When substitutional phosphorus adjacent to substitutional sulfur in diamond-cubic germanium (Fd-3m) (ground-state structure at each charge state q) is calculated with r²SCAN, the relaxation volume (charge +1, Fermi level at the valence band top) is 1.5 Å³, the relaxation volume (charge +1, Fermi level at the conduction band bottom) is 9.0 Å³, the slope of the formation energy with tensile biaxial strain in the (001) plane (charge +1, Fermi level at the valence band top) is -9 meV/%, the slope of the formation energy with tensile strain under uniaxial stress along [110] (charge +1, Fermi level at the valence band top, minimum over orientations) is -65 meV/% and the slope of the formation energy with tensile strain under uniaxial stress along [110] (charge +1, Fermi level at the valence band top, maximum over orientations) is 56 meV/%. We ran PBEsol ΔSCF on r2SCAN+rVV10 geometries on a Cl atom (bonded to 4 Ta of the surface) of reacted MoCl5 (split into Mo (on Ta) and 5 × Cl (on Ta)) on bare Ta(110) (coverage 0.81 per nm²) (remark: not checked against measurements; other products may be lower) and found that its core-level Cl 2p3/2 binding-energy shift (relative to Cl bonded to H in gaseous HCl, after adding the adsorbate-free surface's work function) is -2.63 eV. We ran optB88-vdW on rev-vdW-DF2 geometries on an ordered monolayer of the thiol C10H5F17S (R-SH → RS* + ½ H2, R = 1H,1H,2H,2H-perfluorodecyl) on bare CoSi2(111), ending in a Si-Co-Si trilayer (2.34 molecules per nm², 2 per cell) (remark: not checked against measurements) and found that its reaction energy per molecule (from the uncoated surface and the gas, negative if favourable) is -2.39 eV. We ran r2SCAN ΔSCF on r2SCAN+rVV10 geometries on a surface C atom (bonded to 3 C, and to C of the adsorbate; 0.1 Å above the adsorbate-free surface's top heavy atom) beside reacted Hf(NMe2)4 (split into C8H23HfN4 (on C) and H (on C)) on bare diamond(100), with symmetric dimers (2×1) (coverage 0.99 per nm²) (remark: its lab check passed, but had no case like this; other products may be lower) and found that its core-level C 1s binding energy (from the vacuum level of the adsorbate-free surface, calibrated to one measured line) is 290.73 eV, its core-level C 1s binding-energy shift (relative to the substrate's own line) is -0.22 eV, its initial-state part of the C 1s shift (relative to the substrate's own line) is -0.23 eV and its final-state (screening) part of the C 1s shift (relative to the substrate's own line) is 0.01 eV. When an O atom (neighbours Ga at 1.83 Å (which has 4 O), Ga at 1.95 Å (5 O), In at 2.08 Å (6 O); 2.68 Å from the defect) at an O vacancy holding two H (charge 0; as two H on metals; the missing O was bonded to 1 In and 2 Ga; nearest metals Ga at 1.9 Å, Ga at 2.0 Å, In at 2.5 Å, In at 3.1 Å and In at 3.3 Å) in amorphous InGaO_x (In/Ga = 2/1) is calculated with r²SCAN (remark: not checked against measurements; a learned potential made the glass; with the core hole its sign may differ), the initial-state O 1s binding-energy shift (relative to its element's mean in the defect-free film) is -0.21 eV and the initial-state O 1s binding-energy shift (relative to the same atom without the defect) is -0.48 eV. We ran HSE06 on r2SCAN geometries on an O atom (bonded to 4 Zn; 3.62 Å from the defect) at interstitial H (charge -1; as H on metal; nearest metals Zn at 1.7 Å, In at 1.9 Å, In at 2.8 Å, Zn at 2.8 Å and Zn at 2.9 Å) in amorphous InZnO_x (In/Zn = 1/5) (remark: such values missed their lab check; a learned potential made the glass; usually not the lowest form at this charge; the sign means little, as η is near 1) and found that its quadrupole coupling C_Q of ¹⁷O is 0.65 MHz. When gaseous GeH(NH2)2 (name: diamidohydridogermanium) is calculated with binary-encounter-Bethe (BEB) theory on G0W0 levels//ωB97X-D3(BJ) (remark: not checked against measurements), the total electron-impact ionization cross section at 50 eV is 9.60 Å², the total electron-impact ionization cross section at 70 eV is 9.94 Å², the total electron-impact ionization cross section at 100 eV is 9.51 Å², the total electron-impact ionization cross section at 200 eV is 7.37 Å², the total electron-impact ionization cross section at 500 eV is 4.25 Å² and the total electron-impact ionization cross section at 1000 eV is 2.56 Å². We ran HSE06 on r2SCAN geometries on an O atom (bonded to 3 In; to 4 In without the defect; 2.54 Å from the defect) at an O vacancy (charge +2; the missing O was bonded to 3 In; nearest metals In at 2.2 Å, In at 2.4 Å, In at 2.6 Å, In at 3.0 Å and In at 3.4 Å) in In2O3 in the amorphous state (remark: such values missed their lab check; a learned potential made the glass) and found that its quadrupole coupling C_Q of ¹⁷O is 4.56 MHz. We ran r2SCAN+rVV10 on HBr/Y2O3(111) (bixbyite phase, coverage 9.3 nm⁻², clean starting surface) (1.94 nm² surface cell) (remark: a rebuilt layer, which a real surface needn't reach) and found that its mean Bader charge before the modification (lifted surface O bonded to 3 H of the added atoms) is -1.46 e and its mean Bader charge after the modification (lifted surface O bonded to 3 H of the added atoms) is -1.18 e. When gaseous BH2N(C(CH3)(NCH3))(CH3) (at 10 Pa with 100 Pa N2 as the bath gas) is calculated with unimolecular rate theory on ωB97M-V//PBE0-D3(BJ) (remark: this method missed its lab check on main-group rates; faster routes may be missing), the log10 of an upper bound on the total one-step unimolecular decomposition rate in s⁻¹ (100 °C) is -18.6, the log10 of an upper bound on the total one-step unimolecular decomposition rate in s⁻¹ (200 °C) is -10.7, the log10 of an upper bound on the total one-step unimolecular decomposition rate in s⁻¹ (300 °C) is -5.6 and the log10 of an upper bound on the total one-step unimolecular decomposition rate in s⁻¹ (400 °C) is -2.0. We ran HSE06 on r2SCAN geometries on an In atom (bonded to 6 O; 3.90 Å from the defect) at interstitial H (charge -1; as a hydroxyl; nearest metals In at 2.6 Å, In at 2.6 Å, In at 2.9 Å, In at 3.2 Å and In at 3.5 Å) in amorphous InGaO_x (In/Ga = 3/1) (remark: such values missed their lab check, which had only other elements; a learned potential made the glass; metals trap two of the electrons, and in HSE06 such forms are almost never as stable as charge +1) and found that its quadrupole coupling C_Q of ¹¹⁵In is 230 MHz. When TiCl adsorbed on Al-terminated Al3Ti(110) precovered with 10.7 C per nm² (1.4 nm² cell) is calculated with rev-vdW-DF2 (remark: the surface itself rearranges; an adsorbed state may be short-lived; the layer has a lower arrangement that the search missed; may include a further rebuilding of the surface), the shortest bond from adsorbate Ti to surface Al is 2.65 Å, the shortest bond from adsorbate Ti to surface Ti is 2.86 Å, the shortest bond from adsorbate Cl to surface Al is 2.33 Å and the Ti-Cl bond length within the adsorbate is 2.59 Å.